{"formula": "W12Sc11ZnO48", "sg": "P1, #1", "xc": "r2SCAN+U", "theoretical density [g/cc]": 6.99, "energy relative to the most stable decomposition products [meV per atom]": 11}
{"formula": "ZnTi2O", "sg": "Cmcm, #63", "xc": "r²SCAN", "theoretical density [g/cc]": 5.88, "energy relative to the most stable decomposition products [meV per atom]": 97, "cohesive energy [eV atom⁻¹]": 4.89, "density of states at the Fermi level [per eV per atom]": 0.50}
{"formula": "CoFe2Mn6", "sg": "P21/m, #11", "xc": "r²SCAN", "theoretical density [g/cc]": 7.09, "energy relative to the most stable decomposition products [meV per atom]": 132, "cohesive energy [eV atom⁻¹]": 3.66, "density of states at the Fermi level [per eV per atom]": 0.50}
{"formula": "La2Sb3O9H3", "sg": "Pnma", "xc": "r²SCAN", "theoretical density [g/cc]": 5.61, "energy relative to the most stable decomposition products [meV per atom]": 338, "cohesive energy [eV atom⁻¹]": 4.55}
{"formula": "PdLa5Se4", "sg": "I4/mmm, #139", "xc": "r2SCAN+rVV10", "theoretical density [g/cc]": 6.61, "energy relative to the most stable decomposition products [meV per atom]": 38, "cohesive energy [eV atom⁻¹]": 5.59, "density of states at the Fermi level [per eV per atom]": 0.69}
{"formula": "ordered Zr1.5Ti0.5Cu", "sg": "Fd-3m, #227", "xc": "r²SCAN", "theoretical density [g/cc]": 6.86, "energy relative to the most stable decomposition products [meV per atom]": 43, "cohesive energy [eV atom⁻¹]": 5.01, "density of states at the Fermi level [per eV per atom]": 0.81}
{"formula": "WNbS4", "sg": "Pmmn, #59", "xc": "r2SCAN+D4", "theoretical density [g/cc]": 5.90, "energy relative to the most stable decomposition products [meV per atom]": 16, "density of states at the Fermi level [per eV per atom]": 0.37}
{"formula": "TaCo2Se2", "sg": "Pnma, #62", "xc": "r2SCAN+rVV10", "theoretical density [g/cc]": 8.89, "energy relative to the most stable decomposition products [meV per atom]": 108, "cohesive energy [eV atom⁻¹]": 5.20, "density of states at the Fermi level [per eV per atom]": 0.33}
{"formula": "YPd2Cu2Ag", "sg": "Imm2", "xc": "r²SCAN", "theoretical density [g/cc]": 9.19, "energy relative to the most stable decomposition products [meV per atom]": -6, "cohesive energy [eV atom⁻¹]": 4.32, "density of states at the Fermi level [per eV per atom]": 0.26}
{"formula": "AlSmSrO4", "sg": "Cmcm, #63", "xc": "r²SCAN", "theoretical density [g/cc]": 6.43, "energy relative to the most stable decomposition products [meV per atom]": 20}
{"formula": "V3Ru4Si", "sg": "R-3m", "xc": "r²SCAN", "theoretical density [g/cc]": 9.29, "energy relative to the most stable decomposition products [meV per atom]": -3, "cohesive energy [eV atom⁻¹]": 5.97, "density of states at the Fermi level [per eV per atom]": 0.67}
{"formula": "ZrPtZn5", "sg": "P4/mmm", "xc": "r²SCAN", "theoretical density [g/cc]": 8.74, "energy relative to the most stable decomposition products [meV per atom]": 25, "cohesive energy [eV atom⁻¹]": 3.09, "density of states at the Fermi level [per eV per atom]": 0.30}
{"formula": "ZnCa2N2", "sg": "I4/mmm, #139", "xc": "r2SCAN+rVV10", "theoretical density [g/cc]": 3.65, "energy relative to the most stable decomposition products [meV per atom]": -113, "cohesive energy [eV atom⁻¹]": 4.05}
{"formula": "ScCuIn2", "sg": "I4/mmm", "xc": "r2SCAN+rVV10", "theoretical density [g/cc]": 7.34, "energy relative to the most stable decomposition products [meV per atom]": 11, "cohesive energy [eV atom⁻¹]": 3.80, "density of states at the Fermi level [per eV per atom]": 0.28}
{"formula": "YCI", "sg": "C2/m", "xc": "r2SCAN+rVV10", "theoretical density [g/cc]": 5.12, "energy relative to the most stable decomposition products [meV per atom]": -17, "cohesive energy [eV atom⁻¹]": 5.55, "density of states at the Fermi level [per eV per atom]": 0.33}
{"formula": "Tb2Pt12Si7", "sg": "P-3", "xc": "r²SCAN", "theoretical density [g/cc]": 14.26, "energy relative to the most stable decomposition products [meV per atom]": 7, "density of states at the Fermi level [per eV per atom]": 0.23}
{"formula": "Zr5N2", "sg": "C2/c, #15", "xc": "r2SCAN+rVV10", "theoretical density [g/cc]": 6.67, "energy relative to the most stable decomposition products [meV per atom]": 18, "cohesive energy [eV atom⁻¹]": 6.85, "density of states at the Fermi level [per eV per atom]": 0.58}
{"formula": "double perovskite TaYSr2O6", "xc": "r²SCAN", "theoretical density [g/cc]": 6.38, "energy relative to the most stable decomposition products [meV per atom]": -45, "cohesive energy [eV atom⁻¹]": 6.72}
{"formula": "BiYCaSrO6", "sg": "P-1, #2", "xc": "r²SCAN", "theoretical density [g/cc]": 6.04, "energy relative to the most stable decomposition products [meV per atom]": 3, "cohesive energy [eV atom⁻¹]": 5.40}
{"formula": "PaGe3", "sg": "Pm-3m, #221", "xc": "r2SCAN+rVV10", "theoretical density [g/cc]": 9.79, "energy relative to the most stable decomposition products [meV per atom]": -65, "cohesive energy [eV atom⁻¹]": 5.20, "density of states at the Fermi level [per eV per atom]": 0.63}
{"formula": "alpha-V2O5", "xc": "r2SCAN+rVV10", "theoretical density [g/cc]": 3.50, "energy relative to the most stable decomposition products [meV per atom]": 13, "cohesive energy [eV atom⁻¹]": 5.94, "experiment": "density 3.4 g/cm³ (α), cohesive energy 5.68 eV per atom (atomization enthalpy at 298 K, from measured heats, thermochemical cycle)"}
{"formula": "Cs12KAu4", "sg": "Im-3", "xc": "r²SCAN", "theoretical density [g/cc]": 3.01, "energy relative to the most stable decomposition products [meV per atom]": 28, "cohesive energy [eV atom⁻¹]": 1.49, "density of states at the Fermi level [per eV per atom]": 0.83}
{"formula": "YBrF2", "sg": "R-3m, #166", "xc": "r²SCAN", "theoretical density [g/cc]": 4.74, "energy relative to the most stable decomposition products [meV per atom]": 9, "cohesive energy [eV atom⁻¹]": 5.50}
{"formula": "CrGeS3", "sg": "R-3, #148", "xc": "r2SCAN+rVV10", "theoretical density [g/cc]": 3.79, "energy relative to the most stable decomposition products [meV per atom]": 30, "cohesive energy [eV atom⁻¹]": 4.09}